Hf3O [P6_3/mmc] was studied in DFT (r2SCAN), where its magnetic moment equals 0.00 μB per atom. Within DFT (r2SCAN), Cu2PSe4 [I-42m] is found to have a volume of 22.5 Å³ per atom.